Calculated properties

With r2SCAN, we obtain for Sr on Hf's site next to interstitial H in monoclinic HfO2 (P21/c) (net spin 0 μB at charge +1 and 1 μB at charge 0) (remark: one charge is never the lowest (negative U); such energies were too low in their lab check) an E_em for electron capture at q = +1 (vertical, if radiative) of 0.64 eV.
Calculations on V_{Si} in zinc-blende SiGe (alloy with ordered site occupancy, spin-only moment 3 μ_B at charge state -1, 2 μ_B at charge state -2) with HSE06 (remark: the spin is unsure; such energies were too low in their lab check) yield an E_em for electron capture at q = -1 (vertical, if radiative) of 0.11 eV, a vertical excitation energy from the defect level to the CBM, initial charge state -2 of 0.44 eV, an E_em^vert (h⁺ capture, initial q = -2) of 0.65 eV and a vertical photoionization energy for hole emission from charge state -1 of 0.98 eV.
Calculations on Rh on Si's site in 4H-SiC (P63mc) (on the hexagonal site of Si, net spin 1 μB at charge 0 and 2 μB at charge -1) with r2SCAN (remark: such energies were too low in their lab check) yield an E_em for electron capture at q = 0 (vertical, if radiative) of 0.49 eV, a vertical excitation energy from the defect level to the CBM, initial charge state -1 of 1.06 eV, an E_em^vert (h⁺ capture, initial q = -1) of 1.55 eV and a vertical photoionization energy for hole emission from charge state 0 of 2.12 eV.
With HISS, we obtain for a V_{N}-Mg_{Si} pair in beta-Si3N4 (nitrogen site having 3 silicon neighbours, mean distance 1.73 Å, excess of spin-up over spin-down worth 0 μB at charge +1 and 1 μB at charge 0) (remark: one charge is never the lowest (negative U); such values missed their lab check) an E_em for electron capture at q = +1 (vertical, if radiative) of 2.21 eV, a vertical excitation energy from the defect level to the CBM, initial charge state 0 of 6.26 eV, an E_em^vert (h⁺ capture, initial q = 0) of 0.36 eV and a vertical photoionization energy for hole emission from charge state +1 of 4.42 eV.
Calculations on a vacancy of Al in α-Al2O3 (R-3c) (net spin 3 μB at charge +2 and 2 μB at charge +1) with HISS (remark: the same atoms are lower as another defect; such values missed their lab check) yield an E_em for electron capture at q = +2 (vertical, if radiative) of 6.53 eV and a vertical photoionization energy for hole emission from charge state +2 of 2.91 eV.
With DD-r²SCAN, we obtain for W_{i} in GaN (N↑ − N↓ equivalent to 2 μB at q = +2 and 1 μB at q = +1, higher-lying local minimum at q = +2) (remark: such values missed their lab check) an E_em for electron capture at q = +2 (vertical, if radiative) of 0.44 eV, a vertical excitation energy from the defect level to the CBM, initial charge state +1 of 2.50 eV, an E_em^vert (h⁺ capture, initial q = +1) of 1.19 eV and a vertical photoionization energy for hole emission from charge state +2 of 3.25 eV.
Calculations on C_{i} in β-Ga2O3 (N↑ − N↓ equivalent to 1 μB at q = +3 and 0 μB at q = +2, higher-lying local minimum at q = +2) with DD-r²SCAN (remark: one charge is never the lowest (negative U); a lower electronic state was found; such values missed their lab check) yield an E_em for electron capture at q = +3 (vertical, if radiative) of 0.24 eV and a vertical excitation energy from the defect level to the CBM, initial charge state +2 of 4.84 eV.
With HISS, we obtain for Bi_{Si} in α-quartz SiO2 (P3221) (spin magnetic moments of 0 and 1 μB in charge states +1 and 0, respectively) (remark: such values missed their lab check) an E_em for electron capture at q = +1 (vertical, if radiative) of 4.68 eV, a vertical excitation energy from the defect level to the CBM, initial charge state 0 of 7.69 eV, an E_em^vert (h⁺ capture, initial q = 0) of 1.28 eV and a vertical photoionization energy for hole emission from charge state +1 of 4.30 eV.
Calculations on Ga on Hf's site in HfZrO4 (Pc) (net spin 1 μB at charge -2 and 0 μB at charge -3) with HSE06 (remark: one charge is never the lowest (negative U); the same atoms are lower as another defect; the host also self-traps holes; such energies were too low in their lab check) yield an E_em^vert (h⁺ capture, initial q = -3) of 3.78 eV.
Calculations on Te_{O} in monoclinic ZrO2 (4-coordinate O site, mean O–Zr bond length 2.21 Å, spin-only moments 1 μB (charge +5) and 0 μB (charge +4), charge +4 in a higher-lying local minimum) with HISS (remark: it has rearranged away from the named sites; one charge is never the lowest (negative U); an unsure charge correction; the host also self-traps holes; such values missed their lab check) yield an E_em^vert (h⁺ capture, initial q = +4) of 0.76 eV and a vertical photoionization energy for hole emission from charge state +5 of 2.76 eV.